- SiC in P6_3mc, #186, primary Si recoil, 4H, one of the inequivalent sites, 4 bonds to C, 192-atom cell, T = 0 K, recoil ~3° off [000-1], 68° off the vector to a bonded neighbor, impact parameter b = 0.2 Å for C lying 3.1 Å ahead, E_PKA = 42.8 eV, single run: r2SCAN molecular dynamics time of maximum potential energy 41.3 fs, distance of the primary knock-on atom (PKA) from its initial position when the potential energy is highest 1.69 angstrom, minimum C–C distance reached in the cell 1.39 angstrom, closest approach between any carbon atom and any silicon atom in the cell 1.22 angstrom, minimum Si–Si distance reached in the cell 1.88 angstrom
- MoS2, primary Mo recoil, 2H, PKA with 6 S neighbours, 150 atoms, T = 0 K, r2SCAN+rVV10 lattice, direction [0.69 0.31 -1 -0.51], 31° from the closest bond vector, passing 1.2 Å from the S atom 2.1 Å ahead, one run with E_PKA = 22.6 eV: r2SCAN molecular dynamics time of maximum potential energy 136.2 fs, distance of the primary knock-on atom (PKA) from its initial position when the potential energy is highest 4.04 angstrom, minimum Mo–Mo distance reached in the cell 2.33 angstrom, closest approach between any molybdenum atom and any sulfur atom in the cell 1.86 angstrom, minimum S–S distance reached in the cell 1.95 angstrom
- InGaAs2, primary In recoil, CuAu-ordered zinc blende, PKA bonded to 4 As, 144-atom supercell, 0 K, recoil ≈3° off [100], 56° from the nearest bond direction, impact parameter 1.9 Å to the As atom 4.5 Å ahead, single trajectory at E_PKA = 18.8 eV: r2SCAN molecular dynamics time of maximum potential energy 219.3 fs, distance of the primary knock-on atom (PKA) from its initial position when the potential energy is highest 4.02 angstrom, minimum As–As distance reached in the cell 2.88 angstrom, closest approach between any arsenic atom and any gallium atom in the cell 2.14 angstrom, closest approach between any arsenic atom and any indium atom in the cell 2.22 angstrom, minimum Ga–Ga distance reached in the cell 3.51 angstrom